Calculated properties

V_N defect in the interface region of Al₂O₃ on Al₀.₂₅Ga₀.₇₅N(0001), 4.0 Å into the Al0.25Ga0.75N from interface 1, the Ga face, (0001), of Al0.25Ga0.75N against Al2O3, total charge +1, reaction: the N vacancy + H2 → 2 H on its cations
functional: HSE06 + transition-state theory with a kT/h prefactor
remark: one path at one site in one model; the H2 is bound to the site; not checked against measurements
log10 of the ZPE-corrected reverse rate constant in s⁻¹ at 125 °C: -10.6
log10 of the ZPE-corrected reverse rate constant in s⁻¹ at 400 °C: -0.7

SiO₂/Si₀.₅Ge₀.₅(001) strained to Si, Si dangling bond (backed by two Si and one Ge, a centre of the Pb family) near the interface, 0.9 Å into the Si0.5Ge0.5 from interface 1, total charge 0, reaction: Si-F + H2O → Si-OH + HF
functional: RPBE + transition-state theory with a kT/h prefactor
remark: one path at one site in one model; not checked against measurements
log10 of the ZPE-corrected reverse rate constant in s⁻¹ at 125 °C: 3.3
log10 of the ZPE-corrected reverse rate constant in s⁻¹ at 400 °C: 7.4

model-3 C adatom dangling bond at a hollow site, backed by three Si, near the SiO₂ interface on polar 4H-SiC, 0.5 Å into the amorphous SiO2 from interface 1, the Si face, (0001), of 4H-SiC against SiO2, total charge 0, reaction: C• + H2 → C-H + H
functional: HISS + transition-state theory with a kT/h prefactor
remark: one path at one site in one model; the products have a lower arrangement; the same calculation in HSE06 missed its lab check
log10 of the ZPE-corrected reverse rate constant in s⁻¹ at 125 °C: 7.1
log10 of the ZPE-corrected reverse rate constant in s⁻¹ at 400 °C: 9.7

Si3≡Si• dangling bond near the HfSiO₄/Si(001) interface, 0.6 Å into the Si from interface 1, the upper (001) face of Si against HfSiO4, total charge 0, reaction: Si• + H2S → Si-SH + H
functional: LC-ωPBE + transition-state theory with a kT/h prefactor
remark: one path at one site in one model; a route with other bond changes is lower; the released atom ends up bonded, not free; an end point may not be fully relaxed; more than one step, with one saddle converged; not checked against measurements
log10 of the ZPE-corrected reverse rate constant in s⁻¹ at 125 °C: 8.7
log10 of the ZPE-corrected reverse rate constant in s⁻¹ at 400 °C: 10.7

V_O near the a-HfO₂/a-SiO₂ interface, 0.6 Å into the amorphous HfO2 from interface 2, total charge +2, reaction: H in the O vacancy + H on a nearby anion → the vacancy + H2
functional: HISS + transition-state theory with a kT/h prefactor
remark: one path at one site in one model; may include a change elsewhere in the stack; the products have a lower arrangement; not checked against measurements
log10 of the ZPE-corrected reverse rate constant in s⁻¹ at 125 °C: -2.2
log10 of the ZPE-corrected reverse rate constant in s⁻¹ at 400 °C: 4.2

a Si dangling bond (backed by three O) near the interface of SiO2 on Si(001) (model 4), 3.3 Å into the amorphous SiO2 from interface 1, total charge 0, reaction: Si• + H2O → Si-OH + H
functional: HSE06 + transition-state theory with a kT/h prefactor
remark: one path at one site in one model; the bonds that change differ from those named; a higher saddle may be missing; only one step of a longer route, starting from an intermediate; not checked against measurements
log10 of the ZPE-corrected reverse rate constant in s⁻¹ at 125 °C: 3.2
log10 of the ZPE-corrected reverse rate constant in s⁻¹ at 400 °C: 7.4

dangling bond of N3≡Si• type near the Si₃N₄ interface with both polar faces of Al₀.₂₅Ga₀.₇₅N, 5.1 Å into the amorphous Si3N4 from interface 2, the N face, (000-1), of Al0.25Ga0.75N against Si3N4, total charge 0, reaction: Si• + NH3 → Si-NH2 + H
functional: r²SCAN+rVV10 + transition-state theory with a kT/h prefactor
remark: one path at one site in one model; the bonds that change differ from those named; not checked against measurements
log10 of the ZPE-corrected reverse rate constant in s⁻¹ at 125 °C: 9.3
log10 of the ZPE-corrected reverse rate constant in s⁻¹ at 400 °C: 11.0

O vacancy near the Al₂O₃/In-terminated InAs(001) interface, 0.4 Å into the amorphous Al2O3 from interface 1, the upper cation-terminated (001) face of InAs against Al2O3, total charge 0, reaction: the O vacancy + H2 → 2 H on its cations
functional: RPBE + transition-state theory with a kT/h prefactor
remark: one path at one site in one model; the H2 is bound to the site; an end point may not be fully relaxed; may include a change elsewhere in the stack; not checked against measurements
log10 of the ZPE-corrected reverse rate constant in s⁻¹ at 125 °C: 3.3
log10 of the ZPE-corrected reverse rate constant in s⁻¹ at 400 °C: 7.4